When CrMg2S8Ti3 (R-3m) is calculated with DFT (r2SCAN), the states at the Fermi level is 0.49 per eV per atom.
We ran r2SCAN+rVV10 on ScIn2Se4 (R-3m) and found that its states at the Fermi level is 0.53 per eV per atom.
When GaSb2Zr6 (P-62m) is calculated with DFT (r2SCAN), the states at the Fermi level is 0.30 per eV per atom.
When MgRh8 (I4/mmm) is calculated with DFT (r2SCAN), the states at the Fermi level is 1.35 per eV per atom.
When AuCa4N2 (Cmcm) is calculated with DFT (r2SCAN), the states at the Fermi level is 0.25 per eV per atom.
When Co2SbSc5 (I4/mcm) is calculated with DFT (r2SCAN), the states at the Fermi level is 0.70 per eV per atom.
We ran DFT (r2SCAN) on BCoNTh (P4/nmm) and found that its states at the Fermi level is 0.36 per eV per atom.
When As12CeFe4 (Im-3) is calculated with DFT (r2SCAN), the states at the Fermi level is 0.071 per eV per atom.
We ran DFT (r2SCAN) on Cu2Hf2Ni5 (C2/m) and found that its states at the Fermi level is 0.55 per eV per atom.
When Ca2Rh12Si7 (P-3) is calculated with DFT (r2SCAN), the states at the Fermi level is 0.42 per eV per atom.
When Sr2Au2Sb (Immm) is calculated with r2SCAN+rVV10, the states at the Fermi level is 0.40 per eV per atom.
We ran r2SCAN+rVV10 on AgBiCa2 (P4/mmm) and found that its states at the Fermi level is 0.27 per eV per atom.